First-principles data

Crystal & System & Functional & Remark & Initial-state contribution to the O 1s binding energy shift from the average over O atoms in the defect-free film [eV] & Initial-state contribution to the O 1s binding energy shift, referenced to the same atom with no defect present [eV] \\
\hline
amorphous indium gallium zinc oxide with an atomic ratio of In:Ga:Zn = 3:1:1 & O atom (neighbours In at 2.08 Å (which has 4 O), In at 2.26 Å (4 O), In at 2.26 Å (6 O); 2.29 Å from the defect) at an O vacancy (charge 0; the missing O was bonded to 4 In; nearest metals In at 1.8 Å, In at 1.9 Å, In at 2.3 Å, In at 2.8 Å and Zn at 3.8 Å) & r2SCAN meta-GGA & not checked against measurements; a learned potential made the glass; the structure isn't a minimum in HSE06; includes a lasting rearrangement of the glass; with the core hole its sign may differ & -0.13 & 0.62 \\
amorphous In-Ga-O with In:Ga = 1:5 & O atom (bonded to 3 Ga; 3.50 Å from the defect) at interstitial H (charge -1; as a hydroxyl; nearest metals In at 2.5 Å, Ga at 2.6 Å, Ga at 2.6 Å, In at 3.0 Å and Ga at 3.2 Å) & r2SCAN meta-GGA & not checked against measurements; a learned potential made the glass; metals trap two of the electrons, and in HSE06 such forms are almost never as stable as charge +1; without the cell's charged background, about 0.2 eV higher per unit of positive charge; with the core hole its sign may differ & 0.20 & 0.02 \\